Simulation summary

rhombohedral V3N2 (0001) (R-3c), 9.4 Å film by LDA -> work function 5.39 eV
MoRh2Zn (P4/mmm), (110) surface, 5.9 Å film by HSEsol (remark: doubtful: the k-mesh, or the interpolation on it, may be too coarse) -> work function 4.75 eV
tetragonal Y3Cu2Al (110) (P4/mmm), 9.7 Å film by r²SCAN+D3(BJ)-ATM -> work function 3.37 eV
Ag2CrO2, (10-10)-cut slab, about 10 Å thick, with Au for the outermost Ag by PBEsol (remark: doubtful) -> work function 4.92 eV
Sr4Ca3, (110)-cut slab, about 10 Å thick ({110} on the underlying cubic axes), with Ba for the outermost Ca by r2SCAN -> work function 2.60 eV
orthorhombic HfPd8Al2 (010) (Immm), 10.3 Å film by HISS -> work function 4.46 eV
orthorhombic Ni5In3Sn2 (110) (Cmcm), 7.9 Å film by r²SCAN+rVV10 -> work function 4.41 eV
TiRu2Ni3Al4 (P4mm), (110) surface, 8.4 Å film by HSE12s -> work function 4.64 eV
rhombohedral SmTlS2 (11-20) (R-3m), 6.1 Å film by PBEsol -> work function 4.00 eV
TiCoGe, (10-10)-cut slab, about 10 Å thick (on the ordered crystal's own axes) by vdW-DF-C09 -> work function 4.60 eV
cubic Sc2Ni6B (111) (Fm-3m), 4.3 Å film by HSE06 -> work function 4.14 eV
TiCo3, (0001)-cut slab, about 8 Å thick by r2SCAN (remark: doubtful) -> work function 4.98 eV
hexagonal TaRh3 (0001) (P63/mmc), 6.6 Å film by HSE06 -> work function 4.93 eV
hexagonal ZrRh3Ge2 (10-10) (P63/mmc), 3.7 Å film by LDA -> work function 4.86 eV
manganese(II) nitride, (101)-cut slab, about 11 Å thick, with Cd for the outermost Mn by r2SCAN -> work function 3.77 eV
hexagonal Ti3Nb3GeSi2 (10-10) (P-62m), 17.7 Å film by r²SCAN+D3(BJ) -> work function 4.19 eV
tetragonal ZrNi2Al5 (100) (I4/mmm), 10.0 Å film by r2SCAN -> work function 4.42 eV
rhombohedral NiCuSn6 (11-20) (R-3), 9.3 Å film by PBEsol -> work function 4.32 eV
hexagonal V4C2PS (11-20) (P-6m2), 4.6 Å film by PBEsol -> work function 4.43 eV
TaWS2Se2, Sb atom occupying a Se lattice site (SbSe) (next to 1 Ta and 2 W) in a sheet, 1 in 12 by r²SCAN+SOC (remark: doubtful) -> work function 5.76 eV
hexagonal Pt2Te (0001) (P63/mmc), 8.7 Å film by HSE06 -> work function 5.08 eV
orthorhombic BaMg5Ga2 (100) (Immm), 11.2 Å film by LDA -> work function 3.49 eV
tetragonal Fe5PtPd4 (110) (P4/mmm), 7.6 Å film by PBEsol -> work function 4.76 eV
monoclinic Zr2NiSi2 (010) (C2/m), 3.9 Å film by EV93 -> work function 3.74 eV